## amorphous Al2O3 bearing 7.2 OH groups per square nanometer, C atom (in a molecule with no bond to the surface; bonded to 3 H and Pt; one of 3 alike) of intact adsorbed Pt(MeCp)Me3, adsorbed at a surface density of 0.90 × 10¹⁴ per cm²
r²SCAN+rVV10 results
remark: one small patch, and a learned potential made the glass; the surface is metastable, as it has a lower form
bonded C–H distance: 1.09 Å
bonded C–Pt distance: 2.06 Å
perpendicular height above the outermost heavy atom of the adsorbate-free substrate: 3.2 Å

## clean rutile TiO2(110), C atom (in C6H14N; bonded to 3 H and C; one of 4 alike) of the adsorbed product of the step SiH3(NiPr2) → SiH3* + NiPr2*, adsorbed at a surface density of 0.87 × 10¹⁴ per cm²
r²SCAN+rVV10 results
remark: the product may have lower forms
bonded C–H distance: 1.09 Å
bonded C–C distance: 1.53 Å
perpendicular height above the outermost heavy atom of the adsorbate-free substrate: 2.5 Å